Computed values

BaSi₂As₂ in P4₂mc by HSE06 → calculated band gap 0.8 eV
BaLa₂CuS₄ in Cmcm by HSE06 → calculated band gap 0.0 eV
WO₃ in P4̄2₁m by GW (G₀W₀@r²SCAN) → calculated band gap 2.8 eV; vs expt.: WO3 (P21/c): band gap = 2.7 eV (indirect)
AgSb2TeS3 in R-3m by r²SCAN+rVV10 → calculated band gap 0.0 eV
Pt₃Zn in C2/m by r2SCAN → calculated band gap 0.0 eV
Cs₆Au₂ICl₃ in C2/m by r²SCAN+rVV10 → calculated band gap 3.4 eV
TiAtCl₂ in Amm2 by HSE06 → calculated band gap 2.3 eV
Sn₂O(SO₄) in P4̄2₁c by r2SCAN → calculated band gap 4.0 eV
K5Np2F12 in C2/m by HSE06 → calculated band gap 0.3 eV
KZnInF₆ in P3̄1c by HSE06 → calculated band gap 6.8 eV
SrPdO₂ in Cmme by HSE06 → calculated band gap 0.6 eV
PaSiBr in R3̄m by HSE06 → calculated band gap 0.0 eV
Ba₄Bi₃FeO₁₂ in Im3̄m by HSE06 → calculated band gap 0.0 eV
Li₃CmS₃ in R3̄ by HSE06 → calculated band gap 3.9 eV
CsNaPaBr6 in P-31c by HSE06 → calculated band gap 3.4 eV
Cs₂Rb₅Au₃O₂ in I4/mmm by HSE06 → calculated band gap 1.3 eV
CrFe₂Ir in I4/mmm by r2SCAN → calculated band gap 0.0 eV
Sr₂GeS₈O₂₈ in P2₁/c by HSE06 → calculated band gap 5.7 eV
CsCl-type YSb in Pm-3m by HSE06 → calculated band gap 0.0 eV
GeO₂ in R32 by HSE06 → calculated band gap 5.4 eV; vs expt.: GeO2 (rutile, P42/mnm): band gap = 4.68 eV
La₆P₂TeS₃ in C2/m by r²SCAN+rVV10 → calculated band gap 0.0 eV
C₁₂H₁₈F₄O₆ in P2₁2₁2 by r²SCAN+rVV10 → calculated band gap 5.7 eV
CuMnCrSe₄ in Imma by r2SCAN → calculated band gap 0.0 eV
Mn2NbAl in Fm-3m by r2SCAN → calculated band gap 0.0 eV
NaUO₃ in R3c by HSE06 → calculated band gap 3.8 eV
MgAl2O4 in Cmcm by HSE06 → calculated band gap 7.1 eV
La₂Ni₃RhGe₄ in P4̄m2 by r2SCAN → calculated band gap 0.0 eV
La4Au in I4/m by r2SCAN → calculated band gap 0.0 eV
C₈H₁₆N₆O₆S₂ in P1̄ by HSE06 → calculated band gap 5.3 eV
ZnAl₂Te₂Se₂ in C2 by HSE06 → calculated band gap 2.3 eV
TlCr₃O₈ in C2/m by HSE06 → calculated band gap 3.0 eV
Tl₃PaF₇ in Cm by HSE06 → calculated band gap 2.0 eV